Simulation summary

Q: What does ωB97M-V//ωB97X-D3(BJ) give for the gas-phase dissociative ionization e⁻ + MoO2Cl(OMe) → MoO2(OMe) + Cl⁺ + 2 e⁻ (remark: not checked against measurements)?
A: The thermochemical threshold energy at 0 K is 17.19 eV.

Q: What does ωB97M-V//ωB97X-D3(BJ) give for the gas-phase ion-pair formation e⁻ + GeMeCl2 → GeCl2⁻ + CH3⁺ + e⁻ (remark: not checked against measurements)?
A: The thermochemical threshold energy at 0 K is 9.53 eV.

Task: estimate the PBE0-D3(BJ)//ωB97X-D3(BJ) result for the gas-phase dissociative electron attachment e⁻ + Sc(OMe) → Sc + OCH3⁻ (remark: not checked against measurements).
Answer: thermochemical threshold energy at 0 K 3.00 eV

Task: estimate the PBE0-D3(BJ)//ωB97X-D3(BJ) result for the gas-phase dissociative electron attachment e⁻ + CF3OCF=CF2 → CF2OCFCF2⁻ + F (parent molecule: perfluoro(methyl vinyl ether)) (remark: not checked against measurements).
Answer: thermochemical threshold energy at 0 K 3.36 eV

Task: estimate the CCSD(T)//ωB97X-D3(BJ) result for dissociative electron capture by gaseous GeF(NH2) to give Ge(NH2) + F⁻ (remark: not checked against measurements).
Answer: thermochemical threshold energy at 0 K 2.18 eV

Q: What does PBE0-D3(BJ)//ωB97X-D3(BJ) give for the GeCl3⁺ + GeH3 + 2e⁻ channel in electron ionization of gas-phase Ge(GeH3)Cl3 (remark: not checked against measurements)?
A: The thermochemical threshold energy at 0 K is 11.35 eV.

Task: estimate the ωB97M-V//ωB97X-D3(BJ) result for dissociative electron capture by gaseous YHCl2 to give YCl2 + H⁻ (remark: not checked against measurements).
Answer: thermochemical threshold energy at 0 K 2.32 eV

Q: What does ωB97M-V//ωB97X-D3(BJ) give for the electron-induced loss of a singly charged oxygen cation from gas-phase PbOF2 leaving neutral PbF2 and 2 free electrons (remark: not checked against measurements)?
A: The thermochemical threshold energy at 0 K is 14.23 eV.